Simulation summary

According to RPBE + dilute-defect thermodynamics, IrSi (Pnma) (Ir excess of 0.2 at.%) (remark: the same calculation in r2SCAN missed its lab check on diffusion in compounds; the perfect crystal would probably distort at 0 K; a lower path may exist; the crystal distorts easily, so it may depend on the cell; may not be converged with the cell's size) has an effective activation energy at 300 °C of diffusion by the Ir vacancy, formation plus migration (along c) of 5.36 eV, an effective activation energy at 300 °C of diffusion by the Si vacancy, formation plus migration (along c) of 2.29 eV, an effective activation energy at 300 °C of diffusion by the Ir antisite-vacancy pair, formation plus migration (along c) of 1.89 eV, an effective activation energy at 300 °C of diffusion by the Si antisite-vacancy pair, formation plus migration (along c) of 10.15 eV, an effective activation energy at 300 °C of diffusion by the divacancy, formation plus migration (along c) of 4.65 eV and an effective activation energy at 300 °C of diffusion by the Ir interstitial, formation plus migration (along c) of 2.94 eV.